Simulation summary

[B2GP-PLYP-D3(BJ)//ωB97X-D3(BJ)] gaseous CuF(OH), name: fluoro(hydroxo)copper (remark: not checked against measurements): vertical ionization energy = 11.40 eV
[ωB97M-V//ωB97X-D3(BJ)] gaseous AsO2I, name: iododioxoarsenic (remark: not checked against measurements): vertical ionization energy = 10.98 eV, adiabatic ionization potential = 10.83 eV, EA_ad = 3.11 eV
[PBE0-D3(BJ)//ωB97X-D3(BJ)] gaseous Rh(CO)4, name: tetracarbonylrhodium (remark: not checked against measurements): vertical ionization energy = 7.56 eV, adiabatic ionization potential = 6.70 eV, electron affinity (vertical) = 2.02 eV, EA_ad = 2.70 eV, first VDE of the corresponding monoanion = 3.49 eV
[CCSD(T)//ωB97X-D3(BJ)] gaseous ZnHBr, name: bromohydridozinc (remark: not checked against measurements): vertical ionization energy = 10.69 eV, adiabatic ionization potential = 10.53 eV, EA_ad = 0.31 eV, first VDE of the corresponding monoanion = 1.41 eV
[B2GP-PLYP-D3(BJ)//ωB97X-D3(BJ)] gaseous Ag(CO), name: carbonylsilver (remark: not checked against measurements): vertical ionization energy = 7.05 eV, adiabatic ionization potential = 6.51 eV, electron affinity (vertical) = 1.02 eV, EA (adiabatic, anion made up of loosely associated fragments) = 1.15 eV, vertical detachment energy of the anion (weakly bound fragments) = 1.18 eV
[r2SCAN-D4//ωB97X-D3(BJ)] gaseous ZrBr3, name: zirconium tribromide: vertical ionization energy = 7.77 eV
[PBE0-D3(BJ)//ωB97X-D3(BJ)] gaseous Ni(CO)(PF3), name: carbonyl(trifluorophosphine)nickel (remark: not checked against measurements; the double hybrid and the other functionals disagree): vertical ionization energy = 7.96 eV, adiabatic ionization potential = 7.34 eV, electron affinity (vertical) = 0.55 eV, EA_ad = 0.81 eV, first VDE of the corresponding monoanion = 1.12 eV
[r2SCAN-D4//ωB97X-D3(BJ)] gaseous BClI2, name: chlorodiiodoborane (remark: this method's mean absolute error is over its lab check's limit): vertical ionization energy = 9.15 eV
[PBE0-D3(BJ)//ωB97X-D3(BJ)] gaseous IrMe, name: methyliridium (remark: not checked against measurements): vertical ionization energy = 8.23 eV, adiabatic ionization potential = 8.21 eV, electron affinity (vertical) = 1.02 eV, EA_ad = 1.08 eV, first VDE of the corresponding monoanion = 1.07 eV
[r2SCAN-D4//ωB97X-D3(BJ)] gaseous NbOF2, name: difluorooxoniobium (remark: not checked against measurements): vertical ionization energy = 9.09 eV, adiabatic ionization potential = 8.72 eV, electron affinity (vertical) = 1.24 eV, EA_ad = 1.35 eV, first VDE of the corresponding monoanion = 1.42 eV
[r2SCAN-D4//ωB97X-D3(BJ)] gaseous AlMe(NCO), name: (isocyanato)(methyl)aluminium (remark: not checked against measurements): vertical ionization energy = 7.79 eV, adiabatic ionization potential = 6.96 eV, electron affinity (vertical) = 0.98 eV, EA_ad = 1.34 eV, first VDE of the corresponding monoanion = 1.69 eV
[PBE0-D3(BJ)//ωB97X-D3(BJ)] gaseous MoCl5(NHMe2), name: pentachloro(dimethylamine)molybdenum (remark: not checked against measurements): vertical ionization energy = 8.59 eV, electron affinity (vertical) = 3.42 eV, EA_ad = 3.80 eV, first VDE of the corresponding monoanion = 3.95 eV
[r2SCAN-D4//ωB97X-D3(BJ)] gaseous GeFBr2, name: dibromofluorogermyl radical (remark: not checked against measurements): vertical ionization energy = 9.60 eV, adiabatic ionization potential = 8.65 eV, electron affinity (vertical) = 2.86 eV, EA_ad = 3.70 eV, first VDE of the corresponding monoanion = 4.18 eV
[ωB97M-V//ωB97X-D3(BJ)] gaseous InCl2(NH3), name: amminedichloroindium (remark: not checked against measurements): vertical ionization energy = 8.10 eV, adiabatic ionization potential = 6.97 eV, electron affinity (vertical) = 1.88 eV, EA_ad = 2.70 eV, first VDE of the corresponding monoanion = 3.50 eV
[PBE0-D3(BJ)//ωB97X-D3(BJ)] gaseous InMe(NHMe), name: methyl(methylamido)indium (remark: not checked against measurements): vertical ionization energy = 7.25 eV, adiabatic ionization potential = 6.13 eV, electron affinity (vertical) = 0.99 eV, EA_ad = 1.44 eV, first VDE of the corresponding monoanion = 1.66 eV
[r2SCAN-D4//ωB97X-D3(BJ)] gaseous NFBr2, name: dibromofluoroamine (remark: this method's mean absolute error is over its lab check's limit): vertical ionization energy = 10.21 eV
[PBE0-D3(BJ)//ωB97X-D3(BJ)] gaseous ZrMe4, name: tetramethylzirconium (remark: not checked against measurements): vertical ionization energy = 9.07 eV, adiabatic ionization potential = 8.46 eV, EA_ad = 0.01 eV, first VDE of the corresponding monoanion = 0.62 eV
[ωB97M-V//ωB97X-D3(BJ)] gaseous Al(tBu)3, name: tris(tert-butyl)aluminium: vertical ionization energy = 8.20 eV, adiabatic ionization potential = 7.44 eV
[PBE0-D3(BJ)//ωB97X-D3(BJ)] gaseous AlMe2Ph, name: dimethyl(phenyl)aluminium (remark: not checked against measurements): vertical ionization energy = 8.94 eV, adiabatic ionization potential = 8.44 eV, EA_ad = 0.23 eV, first VDE of the corresponding monoanion = 0.94 eV
[B2GP-PLYP-D3(BJ)//ωB97X-D3(BJ)] gaseous FeBr, name: iron monobromide (remark: not checked against measurements; a ground state's spin is unsure): vertical ionization energy = 7.99 eV, adiabatic ionization potential = 7.87 eV, electron affinity (vertical) = 1.48 eV, EA_ad = 1.56 eV
[B2GP-PLYP-D3(BJ)//ωB97X-D3(BJ)] gaseous Ta(NtBu), name: (tert-butylimido)tantalum (remark: not checked against measurements): vertical ionization energy = 6.73 eV
[PBE0-D3(BJ)//ωB97X-D3(BJ)] gaseous PtMe2, name: dimethylplatinum (remark: not checked against measurements): vertical ionization energy = 8.33 eV, adiabatic ionization potential = 8.31 eV, EA_ad = 0.86 eV, first VDE of the corresponding monoanion = 1.91 eV
[PBE0-D3(BJ)//ωB97X-D3(BJ)] gaseous Ta(NtBu)(NEt2)2, name: (tert-butylimido)bis(diethylamido)tantalum (remark: not checked against measurements): vertical ionization energy = 6.13 eV, ionization energy (adiabatic, cation rearranged) = 5.50 eV, electron affinity (vertical) = 0.26 eV, EA_ad = 0.39 eV, first VDE of the corresponding monoanion = 0.42 eV
[B2GP-PLYP-D3(BJ)//ωB97X-D3(BJ)] gaseous SeEt2, name: diethylselenium: vertical ionization energy = 8.07 eV